Calculated properties

AbbA BccB AbbA BaaB-stacked 4-layer GaSe, sites labeled bottom to top, uppercase for anions and lowercase for cations
functional: HSE06 on r2SCAN+rVV10 geometries
remark: not checked against measurements
site-averaged electrostatic potential difference φ_2 − φ_1 (layers indexed bottom to top): -7.8 mV
site-averaged electrostatic potential difference φ_3 − φ_2 (layers indexed bottom to top): 16.0 mV
site-averaged electrostatic potential difference φ_4 − φ_3 (layers indexed bottom to top): -8.6 mV